Formula	Symmetry	Case	Functional	Result
Al7P2As5	Imm2	neutral phosphorus-site vacancy, 28 atoms per supercell	HSE	theoretical max. energy gap near EF 0.739 eV; theoretical HOMO-LUMO gap 0.410 eV; net spin magnetization integrated over the cell 1 μ_B; largest single-site spin moment (m_max) 0.096 μ_B
ordered PbS0.75Te0.25	Cm	neutral sulfur-site vacancy (6-fold site), 32 atoms per supercell	HSE	theoretical max. energy gap near EF 0.511 eV; theoretical HOMO-LUMO gap 0.511 eV
InNbO4	P2/c	Fe substituting for In, 1 in 4	HSE	theoretical max. energy gap near EF 3.868 eV; theoretical HOMO-LUMO gap 3.868 eV; net spin magnetization integrated over the cell 5 μ_B; largest single-site spin moment (m_max) 4.180 μ_B
Pb2SO4F2	C2/c	-	HSE	theoretical max. energy gap near EF 5.045 eV; theoretical HOMO-LUMO gap 5.045 eV